{"compound": "ZrNa2SO6", "space_group": "R-3", "method": "DFT-PBEsol", "electron effective mass [m_0]": 0.53}
{"compound": "α-zinc phosphide", "system": "+2.4% [001] uniaxial strain, lateral dimensions fixed", "method": "DFT-PBEsol", "remark": "doubtful: the gap is so narrow that the bands may be inverted", "electron effective mass [m_0]": 0.15}
{"compound": "tetragonal strontium molybdate", "system": "external pressure of 8 GPa", "method": "DFT (r2SCAN)", "electron effective mass [m_0]": 2.81}
{"compound": "SnGe4SiN8", "space_group": "Pm", "method": "DFT (r2SCAN)", "electron effective mass [m_0]": 0.27}
{"compound": "Ga2F3", "space_group": "C2/m", "system": "external pressure of 8 GPa", "method": "DFT (LDA)", "electron effective mass [m_0]": 0.56}
{"compound": "KBaSb", "space_group": "P-62m", "method": "MN12-SX", "electron effective mass [m_0]": 0.25}
{"compound": "wurtzite zinc selenide", "space_group": "P63mc", "system": "+3% [11-20] uniaxial strain, lateral dimensions fixed", "method": "DFT (LDA)", "electron effective mass [m_0]": 0.09, "measured": "unstrained ZnSe (phase not stated): electron mass = 0.17 m_e (300 K, zincblende and wurtzite not distinguished)"}
{"compound": "C18H12Br4", "space_group": "P-1", "method": "r2SCAN+D3(BJ)", "remark": "doubtful", "electron effective mass [m_0]": 0.65}
{"compound": "GaIn2Sc2N5", "space_group": "R3m", "method": "TASK", "electron effective mass [m_0]": 0.44}
{"compound": "TlC4O2F2", "space_group": "P-1", "system": "+1.5% [010] uniaxial strain, lateral dimensions fixed", "method": "DFT (r2SCAN)", "electron effective mass [m_0]": 1.14}
{"compound": "Ga2Mg2O2Se3", "space_group": "P-3m1", "method": "r2SCAN+D3(BJ)", "electron effective mass [m_0]": 0.21}
{"compound": "NbTaRb2O6", "space_group": "Imm2", "system": "+3.38% shear deformation between [010] and [100]", "method": "TASK", "electron effective mass [m_0]": 0.62}
{"compound": "Ga2In2P3As", "space_group": "Pm", "method": "r2SCAN+rVV10", "electron effective mass [m_0]": 0.09}
{"compound": "ZnPb2S3", "space_group": "I4/mmm", "method": "DFT (r2SCAN)", "electron effective mass [m_0]": 0.23}
{"compound": "orthorhombic lanthanum lutetium oxide", "system": "-1.2% (100) biaxial strain", "method": "DFT (r2SCAN)", "electron effective mass [m_0]": 2.07}
{"compound": "Ga3Al2P4As", "space_group": "R3m", "method": "DFT (r2SCAN)", "electron effective mass [m_0]": 0.36}
{"compound": "Mg2Hg3SSe4", "space_group": "R3m", "method": "DFT (r2SCAN)", "remark": "doubtful: the gap is so narrow that the bands may be inverted", "electron effective mass [m_0]": 0.05}
{"compound": "BeNaKGeBr6", "space_group": "R3", "method": "hybrid DFT (HSE06)", "electron effective mass [m_0]": 0.98}
{"compound": "C10H8Cl2CuI2N2", "space_group": "P-1", "system": "uniaxial [100] strain of +1.5%", "method": "rVV10", "remark": "doubtful", "electron effective mass [m_0]": 3.47}
{"compound": "Cd2Pb2SSe3", "space_group": "Cm", "system": "external pressure of 1.5 GPa", "method": "GLLB-SC", "remark": "doubtful", "electron effective mass [m_0]": 0.22}
{"compound": "CdKRbO2", "space_group": "I4mm", "system": "-1.5% (001) biaxial strain", "method": "revTPSS", "electron effective mass [m_0]": 0.69}
{"compound": "HgAt2", "space_group": "I-42d", "method": "DFT (LDA)", "electron effective mass [m_0]": 0.09}
{"compound": "CCl2F2 (dichlorodifluoromethane)", "space_group": "Fdd2", "system": "external pressure of 2 GPa", "method": "r2SCAN+D3(BJ)", "electron effective mass [m_0]": 2.22}
{"compound": "C8H6I2N2", "space_group": "Pca21", "method": "r2SCAN+rVV10", "electron effective mass [m_0]": 1.47}
{"compound": "Xe (xenon)", "space_group": "Im-3m", "method": "SCAN", "electron effective mass [m_0]": 0.46}
{"compound": "OsNaCsO4", "space_group": "I-4", "method": "DFT-PBEsol", "electron effective mass [m_0]": 3.55}
{"compound": "MoW2S4Te2", "space_group": "Cm", "system": "+2% [010] uniaxial strain, lateral dimensions fixed", "method": "rev-vdW-DF2", "remark": "doubtful", "electron effective mass [m_0]": 0.71}
{"compound": "CaMgTi4O10", "space_group": "Amm2", "method": "DFT (r2SCAN)", "remark": "doubtful", "electron effective mass [m_0]": 1.35}
{"compound": "C14H14N4O4", "space_group": "P-1", "system": "external pressure of 2 GPa", "method": "r2SCAN+D3(BJ)", "remark": "doubtful", "electron effective mass [m_0]": 2.53}
{"compound": "Sc2BaTe4O12", "space_group": "P-1", "method": "DFT (r2SCAN)", "electron effective mass [m_0]": 1.39}
{"compound": "C10H24P2O4", "space_group": "C2/m", "system": "+2% uniaxial strain along [001]", "method": "HSE06+D3(BJ)", "electron effective mass [m_0]": 1.82}
{"compound": "C4H10N4O2", "space_group": "P-1", "system": "external pressure of 1 GPa", "method": "r2SCAN+rVV10", "remark": "doubtful: the cells may differ in a second way, such as a distortion that only some of them made, so their differences needn't come from the stated change", "electron effective mass [m_0]": 1.71}